DFT results

Rh_6 on α-cristobalite SiO₂(101) with 4.9 F/nm², most stable structure located, not reacted with the substrate by rev-vdW-DF2 (remark: the same calculation in r2SCAN+rVV10 missed its lab check; an atom lies within the surface; rests on an intact structure that is metastable against reacting with the surface) → dissociation energy for loss of one atom as an isolated adatom 3.03 eV
a 6-atom Cu cluster on Si(111), with one CH3 on each top Si atom, lowest form found, unreacted with the surface by rev-vdW-DF2 (remark: the same calculation in r2SCAN+rVV10 missed its lab check; an atom lies within the surface; may include a change of the surface itself; includes the cost of raising sunken adatoms to the surface) → dissociation energy for loss of one atom as an isolated adatom 1.09 eV
5-atom Cu cluster on bare Ti-terminated TiN(111), most stable structure located, not reacted with the substrate by RPBE (remark: the same calculation in r2SCAN+rVV10 missed its lab check; a larger cell may hold a lower, longer shape; the program warned about an electronic state; the slab's magnetism may be an artefact) → dissociation energy for loss of one atom as an isolated adatom 0.22 eV
cluster of 3 Ru atoms on a WS₂ monolayer, most stable structure located, not reacted with the substrate by rev-vdW-DF2 (remark: the same calculation in r2SCAN+rVV10 missed its lab check; rests on an intact structure that is metastable against reacting with the surface) → dissociation energy for loss of one atom as an isolated adatom 2.00 eV